DFT results

r2SCAN run on amorphous InGaZnO4 (cooled at 270 K/ps), In atom (bonded to 4 O; 3.61 Å from the defect) at an O vacancy holding one H (charge +1; as H on metal; the missing O was bonded to 2 In and 2 Zn; nearest metals Zn at 2.0 Å, Zn at 2.0 Å, In at 2.1 Å, Zn at 3.2 Å and Ga at 3.3 Å) (remark: such values missed their lab check, which had only other elements; a learned potential made the glass; includes a lasting rearrangement of the glass) finished: nuclear quadrupole interaction constant C_Q(¹¹⁵In) = 152 MHz, ηQ = 0.57